MnO3Sr2 (Immm, no. 71), +0.5% uniaxial strain along [010] by r²SCAN -> distance from oxygen to the furthest atom in its first coordination sphere 1.957 Å, average transverse strain -0.119 %
Al2Te5 (I4/m) by r²SCAN -> ρ_calc 4.940 g/cc, average nearest-neighbor distance ⟨dNN⟩ 2.705 Å, lattice parameter a 8.205 Å, c-axis length 6.910 Å, mean Al-site bond distance (CN = 4) 2.648 Å
MoRu3Ti4 (P4/mmm, no. 123) by HSE -> calculated band-gap energy 0.00 eV
AgInY6Zn4 (I4/mmm, no. 139) by PET-MAD-S 1.6 (machine-learned potential) -> volume 23.5 Å^3/atom